## alpha-Al2O3 in R-3c, C on O's site, charge -2
HSE06 (partly with r2SCAN force constants) + T-matrix results
remark: not checked against measurements; the defect's scattering is probably a little low; a charged defect's resonance can depend on the cell's size; the change in the bonds probably reaches beyond the atoms calculated
lowest resonant phonon-scattering frequency (sharp or broad, from the scattering phase shifts): 6.2 THz

## bare monoclinic HfO2(001), C atom (bonded to 2 H, C and Zn, and to Hf of the surface) of intact adsorbed ZnEt2, coverage 0.95 per nm²
r2SCAN on r2SCAN+rVV10 geometries results
remark: the surface is metastable, as it has a lower form
Bader charge of C (ground state): -0.51 e
Bader charge of C (with the core hole, counting its charge): -1.25 e
adsorbate's gain of Bader electrons with the core hole (which overstates the charge transfer): 0.25

## tetragonal (P42/nmc) ZrO2 with Y on 6.25% of the cation sites and Mo on 3.12% of the cation sites, stress-free, one quasi-random Zr29Y2MoO64 cell
r2SCAN meta-GGA results
remark: the same calculation in r2SCAN+rVV10 missed its lab check
mean static permittivity (at fixed strain): 42.1
lowest principal static permittivity (at fixed strain): 21.2
middle principal static permittivity (at fixed strain): 50.5
highest principal static permittivity (at fixed strain): 54.5

## decomposition of SiH₂I₂* to SiHI₂* + H* over silicon-terminated tetragonal WSi₂(112) with preadsorbed bromine (6.4 atoms/nm²), simulation cell of 1.24 nm² in the surface plane
harmonic transition-state theory on RPBE//rev-vdW-DF2 results
remark: the layer has a lower arrangement that the search missed; the surface itself rearranges; the layer rearranges into a higher form than its reference, and a lower one may exist
log10 of the reaction probability per collision from the gas (300 °C, if the layer doesn't block it): -31.4

## α-cristobalite SiO₂(101) slab with 4.9 single Si–OH groups per square nanometer of surface, reaction O-H* + SnBr4 → O-SnBr3* + HBr (first ligand exchange), periodic cell with a 1.63 nm² cross section
transition-state theory on RPBE//r2SCAN+rVV10 results
remark: r2SCAN+rVV10 missed its lab check on barriers
log10 of the rate of crossing the barrier in s⁻¹ (from the gas at 1 Torr, per free site, 100 °C): -20.7
log10 of the rate of crossing the barrier in s⁻¹ (from the gas at 1 Torr, per free site, 200 °C): -16.6
log10 of the rate of crossing the barrier in s⁻¹ (from the gas at 1 Torr, per free site, 300 °C): -13.9
log10 of the rate of crossing the barrier in s⁻¹ (from the gas at 1 Torr, per free site, 400 °C): -12.0

## pre-reactive complex for gas-phase ligand exchange between NbI₅ and Al(CH₃)₂Cl to form NbClI₄ and Al(CH₃)₂I, S = 0
ωB97X-D3(BJ) results
entropy at 298 K and 1 bar relative to the separated reactants: -169.3 J/(mol K)
total Hirshfeld charge on the first reactant's atoms: 0.30 e

## amorphous indium zinc oxide with an atomic In:Zn ratio of 2:1, O atom (neighbours Zn at 2.03 Å (which has 4 O), In at 2.17 Å (5 O), In at 2.18 Å (5 O), In at 2.31 Å (5 O)), quenched sample no. 4, free of defects, convolved with a 1 eV broadening function, energies calibrated on the observed peak of ZnO
r2SCAN with a full core hole results
remark: not checked against measurements; a learned potential made the glass
peak cross-section of the O K-edge absorption (1st of 2 peaks): 1.18 Mb
peak cross-section of the O K-edge absorption (2nd of 2 peaks): 0.78 Mb

## a free-standing (10-10) film of 6 cation layers cut from wurtzite (P63mc) AlN, 3×2 cell, bare, doped with 1 La for Al per 92 Å² cell, dopants in the outermost cation layer
r2SCAN on r2SCAN+rVV10 geometries results
remark: the same calculation in r2SCAN+rVV10 missed its lab check
segregation energy from the film's middle (negative if favorable): -4.376 eV per La